r²SCAN gives CaYCu4 in F-43m a DOS within ~0.2 eV of E_F of 0.542 states/eV per atom.
DFT-LDA gives Ti2VSi3 in Amm2, #38 (-0.8% isotropic strain within the (100) plane) a DOS within ~0.2 eV of E_F of 0.634 states/eV per atom.
r²SCAN predicts that NbRhCu4 in F-43m, #216 (at p = 9 GPa) has a DOS within ~0.2 eV of E_F of 0.286 states/eV per atom.
PBEsol+D3(BJ) predicts that LaMg6Al2 in P4/mmm (remark: doubtful) has a DOS within ~0.2 eV of E_F of 0.385 states/eV per atom.
HSE gives NbV2Rh3 in P4/mmm, #123 a DOS within ~0.2 eV of E_F of 0.853 states/eV per atom.
rev-vdW-DF2 gives TaRu3Si2 in P4/mmm a DOS within ~0.2 eV of E_F of 0.555 states/eV per atom.
r²SCAN gives Ti4N3 in Cmmm, #65 (-2.25% strain along [010], no Poisson relaxation) a DOS within ~0.2 eV of E_F of 0.483 states/eV per atom, an E_strained − E_unstrained of 7.395 meV atom⁻¹ and a uniaxial stress σ (positive in tension) of -10.22 GPa.
AM05 gives MgAuAgIn in F-43m, #216 (constrained to the MgIrAgIn lattice) a DOS within ~0.2 eV of E_F of 0.204 states/eV per atom and an average Fermi velocity of 13.89 10⁵ m/s.
HSE predicts that AuPd2In3 in P4/mmm, #123 has a DOS within ~0.2 eV of E_F of 0.234 states/eV per atom.
HSE gives Y3C in Immm a DOS within ~0.2 eV of E_F of 0.877 states/eV per atom and an average Fermi velocity of 2.435 10⁵ m/s.
GGA-PBEsol predicts that TaMo4 in I4/m (+3.6% biaxial strain in the (001) plane, other dimensions held) has a DOS within ~0.2 eV of E_F of 0.519 states/eV per atom, an E_strained − E_unstrained of 73.91 meV atom⁻¹ and a mean in-plane stress σ_∥ (positive = tensile) of 19.16 GPa.
r²SCAN predicts that MgRh2ZnGa2 in P-3m1 has a DOS within ~0.2 eV of E_F of 0.370 states/eV per atom, a free-carrier plasma energy averaged over all directions of 6.277 eV, a free-carrier plasma energy in the ab plane of 6.579 eV, a Drude plasma frequency for light polarized along c of 5.626 eV, an orientation-averaged ρλ product of 10.08 10⁻¹⁶ Ω m² and an in-plane ρλ product of 9.449 10⁻¹⁶ Ω m².
DFT-LDA gives MgScPtAg in F-43m, #216 a DOS within ~0.2 eV of E_F of 0.550 states/eV per atom and an average Fermi velocity of 6.303 10⁵ m/s.
r²SCAN predicts that HfTa in Fd-3m, #227 has a DOS within ~0.2 eV of E_F of 1.540 states/eV per atom and an average Fermi velocity of 4.042 10⁵ m/s.
r²SCAN gives Ba2RhPd in R3m (+2.25% uniaxial strain along [1-100], other dimensions held) a DOS within ~0.2 eV of E_F of 0.572 states/eV per atom, an average Fermi velocity of 2.931 10⁵ m/s, an E_strained − E_unstrained of 3.952 meV atom⁻¹ and a uniaxial stress σ (positive in tension) of 1.425 GPa.
GGA-PBEsol predicts that Ti4ZrN4 in I4/m, #87 (-4.5% (001) biaxial strain, out-of-plane dimension fixed) has a DOS within ~0.2 eV of E_F of 0.461 states/eV per atom, an E_strained − E_unstrained of 94.47 meV atom⁻¹ and a mean in-plane stress σ_∥ (positive = tensile) of -34.76 GPa.
SCAN predicts that LaOsSi3 in I4mm, #107 (-3% (001) biaxial strain, out-of-plane dimension fixed) has a DOS within ~0.2 eV of E_F of 0.342 states/eV per atom, an E_strained − E_unstrained of 32.10 meV atom⁻¹ and a mean in-plane stress σ_∥ (positive = tensile) of -10.09 GPa.
r²SCAN gives SrCuSi in P6_3/mmc, #194 a DOS within ~0.2 eV of E_F of 0.642 states/eV per atom, a free-carrier plasma energy averaged over all directions of 4.851 eV, a free-carrier plasma energy in the ab plane of 5.898 eV, a Drude plasma frequency for light polarized along c of 1.014 eV, an orientation-averaged ρλ product of 14.60 10⁻¹⁶ Ω m² and an in-plane ρλ product of 10.08 10⁻¹⁶ Ω m².
r²SCAN gives RuCuAl2 in Fm-3m a DOS within ~0.2 eV of E_F of 0.381 states/eV per atom, an average Fermi velocity of 7.270 10⁵ m/s, a free-carrier plasma energy averaged over all directions of 6.593 eV and an orientation-averaged ρλ product of 8.866 10⁻¹⁶ Ω m².
GGA-PBEsol predicts that GePdNi2Si2 in P4mm, #99 (constrained to the PtPdNi2Si2 lattice) has a DOS within ~0.2 eV of E_F of 0.426 states/eV per atom, a free-carrier plasma energy averaged over all directions of 5.351 eV, a free-carrier plasma energy in the ab plane of 5.185 eV, a Drude plasma frequency for light polarized along c of 5.668 eV, an orientation-averaged ρλ product of 10.31 10⁻¹⁶ Ω m² and an in-plane ρλ product of 10.92 10⁻¹⁶ Ω m².
HSE gives NiCuTe in F-43m a DOS within ~0.2 eV of E_F of 0.392 states/eV per atom and an average Fermi velocity of 7.974 10⁵ m/s.
LAK predicts that SrAg2P2 in I4/mmm has a DOS within ~0.2 eV of E_F of 0.249 states/eV per atom.
MGGAC gives NiAgTe in F-43m, #216 a DOS within ~0.2 eV of E_F of 0.633 states/eV per atom and an average Fermi velocity of 5.132 10⁵ m/s.
mBEEF gives PbSi4C in Imm2, #44 (-2.4% uniaxial deformation along [010]) a DOS within ~0.2 eV of E_F of 0.235 states/eV per atom, an E_strained − E_unstrained of 5.317 meV atom⁻¹ and a uniaxial stress σ (positive in tension) of -3.787 GPa.
DFT-LDA predicts that ZnFe7N2 in I4/mmm has a DOS within ~0.2 eV of E_F of 0.960 states/eV per atom, a spin polarization P close to the Fermi level of -49.18 % and a largest on-site spin moment of 2.791 Bohr magnetons.
WC+SOC predicts that LaYS2 in R-3m, #166 has a DOS within ~0.2 eV of E_F of 0.525 states/eV per atom and an average Fermi velocity of 6.165 10⁵ m/s.
HSE gives CuRh2 in I4/mmm, #139 a DOS within ~0.2 eV of E_F of 0.892 states/eV per atom and an average Fermi velocity of 4.149 10⁵ m/s.
DFT-LDA gives WSi3C4 in Amm2, #38 (-4.5% (001) biaxial strain, out-of-plane dimension fixed) a DOS within ~0.2 eV of E_F of 0.248 states/eV per atom.
MS-B86bl gives TaSi2C3 in I-4m2, #119 a DOS within ~0.2 eV of E_F of 0.356 states/eV per atom.
HSE12s gives Rh3Cu2In in P4/mmm, #123 (constrained to the Rh3Zn2In lattice) a DOS within ~0.2 eV of E_F of 0.416 states/eV per atom, a spin polarization P close to the Fermi level of -62.23 % and a largest on-site spin moment of 1.379 Bohr magnetons.
PBEsol+SOC predicts that Rh3Zn2In in P4/mmm, #123 has a DOS within ~0.2 eV of E_F of 0.431 states/eV per atom.
r²SCAN gives tungsten(V) oxytribromide (WOBr3) in C2/m, #12 (+2% uniaxial deformation along [100]) a DOS within ~0.2 eV of E_F of 0.894 states/eV per atom.